Computed values

Compound, Symmetry, System, Method, Remark, Result
clean m-HfO₂(1̄11), -, "C atom (bonded to 3 H and C) of intact adsorbed BuSH, 0.76 nm⁻² coverage", r2SCAN ΔSCF on r2SCAN+rVV10 geometries, not checked against measurements, core-level C 1s binding-energy shift (relative to C bonded to 3 H and C in gaseous BuSH) -0.88 eV; initial-state part of the C 1s shift (relative to C bonded to 3 H and C in gaseous BuSH) 0.04 eV; final-state (screening) part of the C 1s shift (relative to C bonded to 3 H and C in gaseous BuSH) -0.92 eV
amorphous In-Ga mixed oxide with a molar In-to-Ga ratio of 1:5, -, "Ga atom (bonded to 4 O at 1.81 to 1.91 Å), pristine structure from quench run 8", HSE06 on r2SCAN geometries, such values missed their lab check; a learned potential made the glass, quadrupole interaction constant C_Q of the ⁷¹Ga nucleus -16.0 MHz
RhAl, Pm-3m, "Ru migration by the vacancy mechanism, on Rh's site, paired with a vacancy of Rh", RPBE on r2SCAN geometries, not checked against measurements; activation energies built on it missed their lab check, "activation energy for migration in three dimensions 3.68 eV; peak energy of the highest impurity–vacancy exchange step, measured from the most strongly bound impurity–vacancy pair 3.68 eV"
gallium arsenide, -, "defect pair of antisite Ga on the As sublattice and antisite Ga on the As sublattice (Ga(As)–Ga(As)), charge +1, spin 1/2, about Cs symmetry, nucleus: As with 4 Ga at 2.44 to 2.47 Å, 4.18 Å from the atom with the most spin, mean of 2 alike", PBEsol on HSE06 geometries, the ground state is unsure, arsenic-75 quadrupolar coupling constant CQ 11.8 MHz; spin density integrated over the atom's Voronoi cell 0.046 electrons
a-InGaZnO (In:Ga:Zn = 1:4:1), -, "Ga atom (bonded to 5 O; 3.66 Å from the defect) at interstitial H (charge +1; as a hydroxyl; nearest metals Zn at 2.4 Å, In at 2.7 Å, In at 2.8 Å, Zn at 2.9 Å and Ga at 3.2 Å)", r2SCAN, such values missed their lab check; a learned potential made the glass, quadrupole interaction constant C_Q of the ⁷¹Ga nucleus 9.5 MHz; electric field gradient asymmetry parameter 0.28
O interstitial near the amorphous Al₂O₃/amorphous InGa₃Zn₂O₈ interface, -, "distance 5.8 Å into a-InGa₃Zn₂O₈ from interface 1, bonding: 1 O (q = +2), 1 Ga + 2 In + 1 Zn (q = -2)", HSE06, one site in one model; the defect moves or rebonds away from this site, "net magnetic moment (spin only) in charge state 0 0.00 μ_B; nearest-neighbor distance of the O atom, to Ga, charge state 0 1.889 Å; net atomic charge on the O atom from IAO population analysis, charge state 0 -0.92 e"
amorphous In-Ga-Zn oxide (In:Ga:Zn = 2:1:3), -, "Zn atom (bonded to 4 O; 3.24 Å from the defect) at an O vacancy holding one H (charge -1; as H on metal; the missing O was bonded to 1 In, 1 Ga and 1 Zn; nearest metals Zn at 1.7 Å, Ga at 1.7 Å, In at 2.3 Å, In at 2.8 Å and Zn at 3.2 Å)", HSE06 on r2SCAN geometries, "such values missed their lab check; a learned potential made the glass; it may ionize in a larger cell; metals trap two of the electrons, and in HSE06 such forms are almost never as stable as charge +1", ⁶⁷Zn quadrupole coupling C_Q (eQV_zz/h) 23.5 MHz
gallium nitride, -, "defect pair of Ga-site Fe and Be at an interstitial site (Fe(Ga)–Beᵢ), most favourable atomic arrangement for each defect charge", DD-r2SCAN, not checked against measurements, "lowest principal value of the elastic dipole tensor for q = +1, EF = E_VBM (positive = expansive) 7.8 eV; intermediate principal component of the defect elastic dipole in charge state +1, Fermi energy at the valence-band maximum, positive for a defect that expands the host 8.2 eV; P_max(q = +1, EF = E_VBM), largest eigenvalue of the elastic dipole tensor (positive = expansion) 12.4 eV"
dissociative step O₂* → 2 O* on the Ru(101̄5) slab precovered to 1.2 dmbd nm⁻², -, "1.69 nm² cell, dmbd: 2,3-dimethylbutadiene", optB88-vdW//rev-vdW-DF2, the same calculation in rev-vdW-DF2 missed its lab check on clean surfaces' barriers, "Ea,rev (from separately adsorbed products) 3.66 eV"
adsorbed SiF₃CH₃ on the silicon-terminated (210) surface of HfSi (indexed with b < c < a), -, -, r2SCAN+rVV10//rev-vdW-DF2, the same calculation in rev-vdW-DF2 missed its lab check on binding energies, "harmonic ΔG_ads at 200 °C, 10 Pa 0.51 eV; harmonic ΔG_ads at 300 °C, 10 Pa 0.74 eV; harmonic ΔG_ads at 400 °C, 10 Pa 0.97 eV"
"Ge-substituted γ-InSe (R3m, 6.25% Ge on the In site, 1.1×10²¹ cm⁻³)", -, "bulk, supercell with neutral dopants, site next to 3 Se and 1 In in the upper (+z) half-layer, fixed undoped r2SCAN+rVV10 lattice, Wyckoff site symmetry 3m, spin-orbit coupling omitted", TASK on r2SCAN+rVV10 geometries, "not checked against measurements; another form is close in energy, and other methods may prefer it; its carriers are neither clearly free nor bound", "energy shift of the top of the valence band on doping, with the cores of the host atoms lined up -0.040 eV; unfolded weight at the valence band edge Ev 99 %; Ge character at the top of the valence band 1.2 %; difference in valence band edge energy between spin channels (minority minus majority) 0.019 eV"
reaction Ti(N(CH3)2)2Cl2* → Ti(CH3NCH2)(N(CH3)2)Cl2* + H* on Si/Ti-terminated Ti5Si3(0001), -, -, rev-vdW-DF2, "this method missed its lab check; the program warned about an electronic state; the barrier may be far too high, as the path may not begin at the reactant's lowest pose; it probably has a faster way to split", "intrinsic activation energy of the surface step, from the adsorbed reactant 0.47 eV; ETS − E(gas-phase reactant) -2.92 eV"
CaF2, Fm-3m, "interstitial Cr, in the lowest form on its migration path", HSE06, depends on the cell's size; the supercell may bias an open shell's anisotropy; not checked against measurements, "elastic dipole P at charge +1, Fermi level at the valence band maximum, with Pij = P δij (positive for expansion of the host) 7.3 eV"
interstitial Pd in amorphous NbN, -, "optimized from starting points in the largest free-volume pockets, avg. over sites", r2SCAN, a learned potential made the glass, Bader charge of Pd at the saddle point of the lowest-barrier hop -0.62 e; Pd Bader volume in the transition state for the lowest-barrier migration hop 18.8 Å³; local magnetic moment of Pd at the transition state of the lowest-barrier jump 0 μ_B; nearest-neighbor distance of Pd at the saddle point of the lowest-barrier hop 2.17 Å
a-InGaZnO (In:Ga:Zn = 2:3:1), -, "Ga atom (bonded to 4 O; to 5 O without the defect; 2.80 Å from the defect) at an O vacancy (charge 0; the missing O was bonded to 1 In and 2 Ga; nearest metals Ga at 1.6 Å, In at 1.7 Å, Ga at 2.8 Å, Ga at 3.2 Å and Ga at 3.6 Å)", HSE06 on r2SCAN geometries, such values missed their lab check; a learned potential made the glass; includes a lasting rearrangement of the glass, quadrupole interaction constant C_Q of the ⁷¹Ga nucleus -17.0 MHz
ordered Mg₀.₂₅Zn₀.₇₅Se, "P4̄3m, no. 215", "Zn-site Si (Si(Zn)), atomically ordered alloy, each species in equilibrium with its pure elemental phase", HSE06, not checked against measurements, ΔHf (EF = E_VBM + Eg/2) 2.04 eV; preferred defect charge q with the electron chemical potential at mid-gap 2 e; formation energy at the VBM for charge state +2 -0.60 eV; formation energy at the VBM for charge state 0 3.12 eV
gaseous SiCl2(OSiMe3), -, name: dichloro(trimethylsiloxo)silicon, CCSD(T)//ωB97X-D3(BJ), not checked against measurements, IE_v 8.62 eV; adiabatic ionization energy 6.95 eV; electron affinity (vertical) 1.44 eV; adiabatic electron affinity 2.56 eV; anion vertical detachment energy 3.58 eV
alpha-alumina, "R3̄c, no. 167", "defect pair of Al-site Ge and Al-site Si (Ge(Al)–Si(Al)), charge +1, spin 1/2, about C1 symmetry, nucleus: O with 3 Al at 1.85 to 2.00 Å and 1 Ge at 1.87 Å, 1.87 Å from the atom with the most spin", HSE06, this charge is never the stable one, ¹⁷O A-tensor eigenvalue of smallest magnitude -83.2 MHz; intermediate-magnitude principal value of the ¹⁷O hyperfine tensor -83.4 MHz; largest-magnitude principal value of the ¹⁷O hyperfine tensor -127 MHz; A_iso^core(¹⁷O) 10.4 MHz
a regular Si-Si bond with added Cl near the interface of SiO2 on Si(001) (model 3), -, 1.6 Å into the Si from interface 1, HSE06, one site in one model; the passivant doesn't stay bonded at the defect; the defect moves or rebonds away from this site; its depth differs with its charge; not checked against measurements, "binding energy with respect to atomic Cl (positive = exothermic binding), q = 0 → 0 1.41 eV; Cl detachment energy to a free atom (electron chemical potential at Si midgap, positive if bound) 1.41 eV"
fivefold site of ScF₃(100), -, "reaction Sc(NMe3)* + NMe3(g) → Sc(NMe3)2* at a top Sc atom (originally bonded to 5 F), surface unit cell of 1.62 nm²", rev-vdW-DF2//r2SCAN+rVV10, not checked against measurements; a state may be metastable; includes a rearrangement of the surface, ΔE of ligand uptake 0.71 eV
rutile germanium dioxide, -, "defect pair of O-site N and Ge-site Si (N(O)–Si(Ge)), charge 0, spin 1/2, about C2v symmetry, nucleus: O with 3 Ge at 1.89 to 1.90 Å, 2.51 Å from the atom with the most spin", r2SCAN on HSE06 geometries, in a test radical the isotropic part was over 25% off the all-electron value, Fermi contact hyperfine coupling a_iso of ¹⁷O 5.95 MHz; anisotropic ¹⁷O hyperfine coupling constant b (A∥ = a + 2b) -1.42 MHz
vapor-phase ligand metathesis of WH₂Br₃ with SiH₄ giving WH₃Br₂ and SiH₃Br, -, -, ωB97M-V//ωB97X-D3(BJ), not checked against measurements; strong spin-orbit coupling is left out, 298 K reaction enthalpy 27.6 kJ mol⁻¹; Gibbs free energy change for the reaction at 100 °C and 1 bar 22.7 kJ mol⁻¹; Gibbs free energy change for the reaction at 200 °C and 1 bar 20.7 kJ mol⁻¹; Gibbs free energy change for the reaction at 300 °C and 1 bar 18.5 kJ mol⁻¹; Gibbs free energy change for the reaction at 400 °C and 1 bar 16.3 kJ mol⁻¹
otherwise clean InN(10-10), -, "reaction In(CH3)2* + H* → InCH3* + CH4(g) (elimination from an adsorbed fragment; the group's CH3 leaves with the other site's H) at two bonded surface atoms (In-H and N-In(CH3)2), 1.61 nm² cell", transition-state theory on r2SCAN+rVV10, not checked against measurements; a lower path may exist; the surface rearranged as it relaxed, "log10 kIS→TS (k in s⁻¹, IS = start of the path) at 400 °C 1.6; log10 kIS→TS (k in s⁻¹, IS = start of the path) at 550 °C 3.8; log10 kIS→TS (k in s⁻¹, IS = start of the path) at 700 °C 5.3"
O vacancy with added H near the Al₂O₃/GaN(0001) interface, -, "Al₂O₃/GaN interface #1 (Ga-polar, (0001)), 1.1 Å on the amorphous Al₂O₃ side", r2SCAN, one site in one model; includes a wider rearrangement of the stack; a lower structure may be missing; not checked against measurements, "BE w.r.t. free H atom (positive = bound, midgap EF in GaN) 2.90 eV"